DFT results

4H-silicon carbide, Ti_Si-Vac_Si, h and k Si sites, moment 2 μB for q = 0 and 3 μB for q = -1, metastable structure for q = 0
functional: HISS
remark: the same atoms are lower as another defect; may be a broken-symmetry spin state; the spin is unsure; the pair isn't bound at some charges; such values missed their lab check
full width at half maximum of the emission band at 0 K for electron capture at charge 0: 0.34 eV
FWHM at 0 K of the luminescence from hole capture by a centre of charge -1: 0.38 eV

monoclinic hafnium oxide [P2_1/c, monoclinic], W_Hf-H_i, net magnetization 1 μB (q = -2), 0 μB (q = -3)
functional: DD-r2SCAN
remark: the host also self-traps holes; such values missed their lab check
FWHM at 0 K of the luminescence from hole capture by a centre of charge -3: 0.49 eV